Computed values

With ωB97M-V/C-PCM//B3LYP-D4, we obtain for the wet-etch step in which HF and H3O⁺ in water jointly break the Si-O bond of the SiO2 cluster model Si(OSiH3)2F-OSiH3 (associative mechanism, 3 additional explicit waters, preformed etchant complex at 1 mol/L) (remark: this method missed its lab check) a complexation free energy at 25 °C (reactant complex minus separated reactants) of 45.9 kJ mol⁻¹, a Gibbs energy of activation for TS1 measured from the separated reactants (Si-F formation and H transfer, 25 °C) of 82.1 kJ mol⁻¹, a relative free energy ΔG of the adduct IM1 at 25 °C (separated reactants taken as zero) of 72.0 kJ mol⁻¹, a free energy of the hydrogen-transfer transition state TS2 with respect to the isolated reactants at 25 °C of 70.4 kJ mol⁻¹, a free energy of intermediate 2 (an adduct) with respect to the isolated reactants at 25 °C of 56.0 kJ mol⁻¹ and a ΔG of the product complex vs. separated reactants (25 °C) of 28.8 kJ mol⁻¹.
Calculations on the aqueous cleavage of the Si-Cl bond of Si(SiH3)3-Cl (a cluster model of silicon after a halogen's etch) by water (helped by NH4⁺) (3 further explicit waters, etchant at 1 mol/L, direct path with no adduct) with PBE0-D3(BJ)/SMD//B3LYP-D4 (remark: this method missed its lab check) yield a complexation free energy at 25 °C (reactant complex minus separated reactants) of 30.9 kJ mol⁻¹, a Gibbs energy at 25 °C of the activated complex (forming Si···O, breaking Si···Cl, transfer of H) minus that of the isolated reactants of 46.1 kJ mol⁻¹ and a ΔG of the product complex vs. separated reactants (25 °C) of 11.1 kJ mol⁻¹.